1. zinc blende SiGe, boron-for-silicon substitution neighboring a silicon vacancy defect, ordered alloy, lowest-energy configuration for each charge state: r2SCAN (remark: the spin is unsure; the pair may not be bound; not checked against measurements) transition level above valence band (-1/-2) 0.62 eV, pressure coefficient of the transition level's height above the valence band (-1/-2) -11 meV/GPa, pressure coefficient of the transition level's depth below the conduction band (-1/-2) -7 meV/GPa